crystal, system, functional, remark, result
amorphous Ga-Zn oxide (Ga:Zn = 1:5), "O atom (bonded to 2 Ga and 1 Zn; 3.18 Å from the defect) at interstitial H (charge -1; as a hydroxyl; nearest metals Ga at 2.4 Å, Zn at 2.6 Å, Zn at 2.7 Å, Zn at 2.8 Å and Zn at 2.8 Å)", r²SCAN, "not checked against measurements; a learned potential made the glass; metals trap two of the electrons, and in HSE06 such forms are almost never as stable as charge +1; includes a lasting rearrangement of the glass; without the cell's charged background, about 0.2 eV higher per unit of positive charge; with the core hole its sign may differ", "O 1s BE shift (initial state only) vs. mean O BE of the defect-free film 0.16 eV; O 1s binding energy shift without final-state effects, relative to the same atom in the absence of the defect 0.03 eV"
amorphous In-Ga-Zn-O (In:Ga:Zn = 1:1:2), "O atom (bonded to 2 Ga and 1 Zn; 2.88 Å from the defect) at an O vacancy (charge +2; the missing O was bonded to 1 In and 2 Ga; nearest metals Ga at 1.8 Å, In at 2.4 Å, Ga at 2.7 Å, Ga at 3.2 Å and In at 3.6 Å)", r²SCAN, "not checked against measurements; a learned potential made the glass; without the cell's charged background, about 0.2 eV higher per unit of positive charge; with the core hole its sign may differ", "O 1s BE shift (initial state only) vs. mean O BE of the defect-free film 0.06 eV; O 1s binding energy shift without final-state effects, relative to the same atom in the absence of the defect 0.00 eV"
a-In-Zn-O (cation ratio In:Zn = 1:5), "O atom (bonded to 1 In and 3 Zn; 3.09 Å from the defect) at an O vacancy holding two H (charge +2; as one H on metal and a hydroxyl; the missing O was bonded to 4 Zn; nearest metals Zn at 1.7 Å, Zn at 2.0 Å, Zn at 2.2 Å, Zn at 2.6 Å and In at 3.1 Å)", r²SCAN, "not checked against measurements; a learned potential made the glass; includes a lasting rearrangement of the glass; without the cell's charged background, about 0.2 eV higher per unit of positive charge; with the core hole its sign may differ", "O 1s BE shift (initial state only) vs. mean O BE of the defect-free film 0.14 eV; O 1s binding energy shift without final-state effects, relative to the same atom in the absence of the defect -0.09 eV"
amorphous In-Ga-Zn-O (In:Ga:Zn = 5:1:3), "O atom (bonded to 4 In; 3.09 Å from the defect) at an O vacancy (charge +2; the missing O was bonded to 3 In and 1 Zn; nearest metals Zn at 2.2 Å, In at 2.4 Å, In at 2.5 Å, In at 2.6 Å and In at 3.0 Å)", r²SCAN, "not checked against measurements; a learned potential made the glass; without the cell's charged background, about 0.2 eV higher per unit of positive charge; with the core hole its sign may differ", "O 1s BE shift (initial state only) vs. mean O BE of the defect-free film 0.31 eV; O 1s binding energy shift without final-state effects, relative to the same atom in the absence of the defect -0.08 eV"
amorphous In-Ga-Zn-O (In:Ga:Zn = 1:4:1), "O atom (bonded to 2 Ga and 2 Zn; 3.01 Å from the defect) at an O vacancy holding one H (charge +1; as H on metal; the missing O was bonded to 1 In, 1 Ga and 2 Zn; nearest metals Zn at 1.9 Å, Zn at 1.9 Å, In at 2.2 Å, Ga at 2.5 Å and Ga at 3.6 Å)", r²SCAN, "not checked against measurements; a learned potential made the glass; without the cell's charged background, about 0.2 eV higher per unit of positive charge; with the core hole its sign may differ", "O 1s BE shift (initial state only) vs. mean O BE of the defect-free film 0.04 eV; O 1s binding energy shift without final-state effects, relative to the same atom in the absence of the defect 0.29 eV"
amorphous In-Ga-Zn-O (In:Ga:Zn = 3:2:1), "O atom (bonded to 2 In and 1 Ga; 2.48 Å from the defect) at an O vacancy holding two H (charge 0; as two H on metals; the missing O was bonded to 3 In and 1 Ga; nearest metals In at 2.1 Å, Ga at 2.2 Å, In at 2.4 Å, In at 2.4 Å and Ga at 3.7 Å)", r²SCAN, not checked against measurements; a learned potential made the glass; with the core hole its sign may differ, "O 1s BE shift (initial state only) vs. mean O BE of the defect-free film -0.62 eV; O 1s binding energy shift without final-state effects, relative to the same atom in the absence of the defect 0.01 eV"
amorphous In-Zn oxide (In:Zn = 1:1), "O atom (neighbours Zn at 1.94 Å (which has 4 O), Zn at 1.98 Å (5 O), In at 2.11 Å (5 O), In at 2.21 Å (6 O)), defect-free, quenched sample 6", r²SCAN, not checked against measurements; a learned potential made the glass, O 1s BE shift (initial state only) vs. mean O BE of the defect-free film 0.12 eV
amorphous In-Ga-Zn oxide (In:Ga:Zn = 1:3:2), "O atom (bonded to 1 In, 2 Ga and 1 Zn; 2.81 Å from the defect) at an O vacancy holding one H (charge -1; as H on metal; the missing O was bonded to 2 Ga and 1 Zn; nearest metals Ga at 1.6 Å, Zn at 1.7 Å, Ga at 1.9 Å, Ga at 2.9 Å and Zn at 3.4 Å)", r²SCAN, "not checked against measurements; a learned potential made the glass; it may ionize in a larger cell; metals trap two of the electrons, and in HSE06 such forms are almost never as stable as charge +1; without the cell's charged background, about 0.2 eV higher per unit of positive charge; with the core hole its sign may differ", "O 1s BE shift (initial state only) vs. mean O BE of the defect-free film 0.32 eV; O 1s binding energy shift without final-state effects, relative to the same atom in the absence of the defect -0.41 eV"
amorphous Ga-Zn oxide (Ga:Zn = 1:2), "O atom (bonded to 3 Ga; 2.83 Å from the defect) at an O vacancy with one H 4.0 Å away (charge -1; as H on metal; the missing O was bonded to 1 Ga and 2 Zn; the metals nearest to the vacant site are Zn at 1.4 Å, Zn at 1.7 Å, Ga at 2.1 Å, Ga at 3.1 Å and Zn at 3.2 Å)", r²SCAN, "not checked against measurements; a learned potential made the glass; metals trap two of the electrons, and in HSE06 such forms are almost never as stable as charge +1; without the cell's charged background, about 0.2 eV higher per unit of positive charge; with the core hole its sign may differ", "O 1s BE shift (initial state only) vs. mean O BE of the defect-free film 0.14 eV; O 1s binding energy shift without final-state effects, relative to the same atom in the absence of the defect -0.01 eV"
amorphous In-Ga-Zn oxide (In:Ga:Zn = 2:1:3), "O atom (neighbours Ga at 1.92 Å (which has 5 O), In at 2.06 Å (5 O), In at 2.19 Å (5 O); 2.34 Å from the defect) at interstitial H (charge -1; as H on metal; nearest metals Zn at 1.6 Å, In at 1.9 Å, Zn at 2.4 Å, Zn at 2.5 Å and Ga at 2.9 Å)", r²SCAN, "not checked against measurements; a learned potential made the glass; usually not the lowest form at this charge; without the cell's charged background, about 0.2 eV higher per unit of positive charge; with the core hole its sign may differ", "O 1s BE shift (initial state only) vs. mean O BE of the defect-free film -0.89 eV; O 1s binding energy shift without final-state effects, relative to the same atom in the absence of the defect -0.54 eV"
amorphous In-Zn oxide (In:Zn = 1:3), "O atom (bonded to 2 In and 2 Zn; 2.38 Å from the defect) at interstitial H (charge -1; as H on metal; nearest metals Zn at 1.7 Å, Zn at 1.8 Å, Zn at 2.4 Å, Zn at 3.0 Å and Zn at 3.3 Å)", r²SCAN, "not checked against measurements; a learned potential made the glass; it may ionize in a larger cell; usually not the lowest form at this charge; without the cell's charged background, about 0.2 eV higher per unit of positive charge; with the core hole its sign may differ", "O 1s BE shift (initial state only) vs. mean O BE of the defect-free film -0.25 eV; O 1s binding energy shift without final-state effects, relative to the same atom in the absence of the defect -0.21 eV"
a-In-Zn-O (cation ratio In:Zn = 2:1), "O atom (bonded to 4 In; 3.00 Å from the defect) at interstitial H (charge -1; as H on metal; nearest metals Zn at 2.0 Å, In at 2.0 Å, Zn at 2.0 Å, Zn at 2.3 Å and Zn at 3.1 Å)", r²SCAN, "not checked against measurements; a learned potential made the glass; it may ionize in a larger cell; usually not the lowest form at this charge; without the cell's charged background, about 0.2 eV higher per unit of positive charge; with the core hole its sign may differ", "O 1s BE shift (initial state only) vs. mean O BE of the defect-free film -0.60 eV; O 1s binding energy shift without final-state effects, relative to the same atom in the absence of the defect -0.12 eV"